DFT results

## In2O3(110)/Y2O3(110) interface
r²SCAN+rVV10 results
work per unit area to separate the interface into two free surfaces: 2.95 J/m^2
closest atomic contact across the interface: 2.14 Å
interface dipole potential: 1.45 eV

## ZnTe(110)/LaYO3(100) interface, coincidence cell 2
r²SCAN+rVV10 results
work per unit area to separate the interface into two free surfaces: 1.16 J/m^2
closest atomic contact across the interface: 1.92 Å
interface dipole potential: 1.16 eV

## Ti3AlC(100)/Bi2Se3(0001) interface
r²SCAN+rVV10 results
remark: this method failed a lab check: work of separation
work per unit area to separate the interface into two free surfaces: 2.22 J/m^2

## Co2B(101)/Al(111) interface
r²SCAN+rVV10 results
work per unit area to separate the interface into two free surfaces: 4.07 J/m^2
closest atomic contact across the interface: 2.18 Å
CPD: 0.402 eV